Calculated properties

* Sc2GaAlO6 in R3, neutral Sc vacancy (site 2 of 2), 40-atom cell: revTPSS net spin moment of the cell 3 μB, largest spin moment on one atom 0.373 μB
* Sc₃InN₄ in Pm3̄m, neutral scandium vacancy defect (v_Sc), 32-atom cell, chemical potentials of the pure elements: PET-OMat-S (machine-learned potential) formation energy 8.56 eV
* HfZrGa in Ima2: DFT-LDA (remark: doubtful: it includes the strain energy of another functional's geometry) energy of mixing from Zr2Ga and Hf2Ga in the I4/mcm structure 6.363 meV/atom
* Ga₃AsSb₂ in P3m1, tin substituting for antimony (Sn_Sb) (site 1 of 2), +3% (0001) biaxial strain ({111} of the parent cubic lattice), 1 out of 8 replaced: r2SCAN meta-GGA density of states within about 0.4 eV of the Fermi level 0.137 states/eV per atom